First-principles data

Task: estimate the detailed balance with unit sticking on optB88-vdW//rev-vdW-DF2 result for C2H4 adsorbed on Mo(110) (remark: the same calculation in rev-vdW-DF2 missed its lab check on binding energies).
Answer: log10 of the desorption rate constant in s⁻¹ (200 °C) -0.9, log10 of the desorption rate constant in s⁻¹ (300 °C) 2.2 and log10 of the desorption rate constant in s⁻¹ (400 °C) 4.4

Q: What does transition-state theory on r2SCAN+rVV10 give for HfCl4 adsorbed on a full inhibitor layer of aniline (bound by aniline → C6H6N* + H*; 2.7 per nm²), less one molecule per cell, on bare NiSi(010), in the setting Pnma, whose b is the shortest axis (1.13 nm² cell, gas at 10 Pa) (remark: not checked against measurements; the slab has a lower form; with estimated vibrations)?
A: The log10 of the equilibrium fractional coverage by the intact molecule, ignoring reactions (250 °C) is -1.3.

Q: What does r2SCAN+rVV10 give for w-AlN:Sc with Sc at 16.7% of cation sites ((0001) film at -2% biaxial strain, one quasi-random Al40Sc8N48 cell)?
A: The mean Born effective charge of Al (perpendicular to c) is 2.57 e, the mean Born effective charge of Al (along c) is 2.69 e, the mean Born effective charge of Sc (perpendicular to c) is 3.00 e, the mean Born effective charge of Sc (along c) is 3.17 e, the mean Born effective charge of N (perpendicular to c) is -2.64 e and the mean Born effective charge of N (along c) is -2.77 e.

Task: estimate the r2SCAN ΔSCF on r2SCAN+rVV10 geometries result for a surface Ga atom (bonded to 4 O, and to Cl of the adsorbate; 2.1 Å below the adsorbate-free surface's top heavy atom) beside intact adsorbed HfCl4 on bare a-InGaZnO4 surface (coverage 0.86 per nm²) (remark: its lab check passed, but had no case like this; one small patch, and a learned potential made the glass; its calibration, in a metal, may not carry over).
Answer: core-level Ga 2p3/2 binding energy (from the vacuum level of the adsorbate-free surface, calibrated to one measured line) 1123.59 eV

Q: What does HSE06 ΔSCF on r2SCAN geometries give for C on N's site next to C on N's site in β-Si3N4 (space group P63/m) (charge 0, on the N site with 3 Si at 1.73 Å, atom: Si with 3 N at 1.72 to 1.74 Å and 1 C at 1.88 Å, 1.9 Å from the defect) (remark: such values missed their lab check; the frozen core may make Si's shifts 10 to 20% too large)?
A: The core-level Si 2p binding-energy shift (relative to the perfect crystal) is -0.41 eV.

Q: What does r2SCAN molecular dynamics give for a recoiling Hf atom in HfO2 (monoclinic baddeleyite structure, axes a < b < c, β = 99°, bonded to 7 O, 192-atom cell at 0 K, kicked about 3° off [100], 33° from pointing at a bonded neighbour, on a line that passes 1.1 Å from the O atom 1.7 Å ahead) (remark: may be off, as a trajectory didn't conserve energy well)?
A: The farthest excursion of the struck atom (after a recoil of 13.1 eV) is 1.87 Å and the farthest excursion of the struck atom (after a recoil of 14.3 eV) is 2.13 Å.

Q: What does transition-state theory on RPBE//r2SCAN+rVV10 give for the reaction AsH3(g) → AsH2* + H* (dissociative adsorption) at the two atoms of one dimer (bare Si and bare Si) on Si0.75Ge0.25 (001) 2x1, clean, fully strained to Si, in-plane strain −1.0% (2.36 nm² cell) (remark: r2SCAN+rVV10 missed its lab check on barriers; one random arrangement of the alloy)?
A: The log10 of the rate constant of crossing the barrier in s⁻¹ (from the adsorbed state, 800 °C) is 10.1 and the log10 of the rate constant of crossing the barrier in s⁻¹ (from the adsorbed state, 1000 °C) is 10.5.

Q: What does transition-state theory with Eckart tunneling on ωB97M-V//ωB97X-D3(BJ) give for the gas-phase reaction Hf(CH3)2Cp2 + SiH(OSiH3)3 → HfH(CH3)2Cp + Si(OSiH3)3(cyclo[CHCHCHCHCH]) (second reactant: a molecular model of a hydride; surface modeled: silica) (remark: not checked against measurements; another of the model's groups binds in the highest saddle, which may lie too low)?
A: The log10 of the rate constant in cm³ molecule⁻¹ s⁻¹ (100 °C, high-pressure limit) is -40.2, the log10 of the rate constant in cm³ molecule⁻¹ s⁻¹ (200 °C, high-pressure limit) is -35.3, the log10 of the rate constant in cm³ molecule⁻¹ s⁻¹ (300 °C, high-pressure limit) is -32.1 and the log10 of the rate constant in cm³ molecule⁻¹ s⁻¹ (400 °C, high-pressure limit) is -29.8.

Task: estimate the RPBE on r2SCAN+rVV10 geometries result for the Ru/o-Hf0.5Zr0.5O2/Ru stack in short circuit ((111)-oriented Pca2_1 film, (0001)-oriented metal) (6 cation planes thick, ordered alloy, hcp Ru strained to fit the film, abrupt single-domain model, polarization counted from cubic fluorite, polarized from bottom to top, with one added O atom just above cation plane 5 from the bottom (by its place in the cubic fluorite), one per 45 Å², neutral cell) (remark: not checked against measurements).
Answer: formation energy of the added O (relative to O2 at 0 K, uncorrected) 1.78 eV

Task: estimate the HSE06 hybrid DFT result for Mn on Ga's site in CuAu-I ordered InGaAs2 (space group P-4m2) (an ordered alloy, in its lowest form at each charge) (remark: not checked against measurements).
Answer: change in formation energy at a hydrostatic volume change of -1.5% (charge -1, Fermi level at the valence band top) 29 meV, change in formation energy at a hydrostatic volume change of +1.5% (charge -1, Fermi level at the valence band top) -29 meV, change in formation energy at -2% biaxial strain in the (001) plane (charge -1, Fermi level at the valence band top) -6 meV, change in formation energy at +2% biaxial strain in the (001) plane (charge -1, Fermi level at the valence band top) -52 meV, change in formation energy at -1% strain under uniaxial stress along [100] of the tetragonal cell (charge -1, Fermi level at the valence band top) -38 meV and change in formation energy at +1% strain under uniaxial stress along [100] of the tetragonal cell (charge -1, Fermi level at the valence band top) -38 meV

Q: What does r2SCAN meta-GGA give for an In atom (bonded to 5 O; to 6 O without the defect; 3.60 Å from the defect) at an O vacancy (charge +2; the missing O was bonded to 1 In and 2 Ga; nearest metals Ga at 2.1 Å, In at 2.4 Å, Ga at 2.6 Å, In at 3.3 Å and In at 3.3 Å) in amorphous indium gallium oxide with an atomic In:Ga ratio of 2:1 (remark: not checked against measurements; a learned potential made the glass; without the cell's charged background, about 0.2 eV higher per unit of positive charge; with the core hole its sign may differ)?
A: The initial-state In 1s binding-energy shift (relative to its element's mean in the defect-free film) is 0.35 eV and the initial-state In 1s binding-energy shift (relative to the same atom without the defect) is -0.03 eV.

Q: What does HSE06 hybrid DFT give for Hf on Mg's site in MgO (space group Fm-3m) (in its lowest form at each charge) (remark: the supercell may bias an open shell's anisotropy; not checked against measurements)?
A: The transition level above the valence band top at a hydrostatic volume change of -1.5% (+2/+1) is 5.545 eV, the transition level above the valence band top at a hydrostatic volume change of +1.5% (+2/+1) is 5.582 eV, the transition level above the valence band top at -2% biaxial strain in the (001) plane in the most favourable orientation (+2/+1) is 5.463 eV, the transition level above the valence band top at +2% biaxial strain in the (001) plane in the most favourable orientation (+2/+1) is 5.520 eV, the transition level above the valence band top at -1% strain under uniaxial stress along [110] in the most favourable orientation (+2/+1) is 5.516 eV and the transition level above the valence band top at +1% strain under uniaxial stress along [110] in the most favourable orientation (+2/+1) is 5.505 eV.